First-principles data

compound & case & method & remark & binding energy E_b of the zirconium 3d5/2 level with respect to the vacuum level of the surface without adsorbates (calibrated to one measured line) [eV] \\
\hline
hydroxylated monoclinic ZrO2(-111), with 4.5 bridging OH per nm² & surface Zr atom (bonded to 6 O, and to O of the adsorbate; 1.3 Å below the adsorbate-free surface's top heavy atom) beside intact adsorbed MeSO3H, coverage 0.75 per nm² & PBEsol ΔSCF on r2SCAN+rVV10 geometries & its lab check passed, but had no case like this; its calibration, in a metal, may not carry over; at best metastable, as a reacted form is lower; a bond of the surface opens; less sure for a transition metal in a compound & 186.14 \\